Pd3Ir (space group #15), on the lattice of Pd3Ni | DFT (LDA) | density of states N(E) averaged over approximately EF ± 0.2 eV 1.329 states/eV per atom
TaNbW2C4 (space group P2/m), +0.5% biaxial strain in the (100) plane | PET-OMat-S (machine-learned potential) | strain energy 0.879 meV atom⁻¹ | mean in-plane stress σ∥ (positive = tensile) 2.557 GPa